DFT results

* B2 TiRu (space group Pm-3m), Rh substituting for Ti, 1 in 16: rev-vdW-DF2 (remark: doubtful: it includes the strain energy of another functional's geometry) ΔE_sub 2.44 eV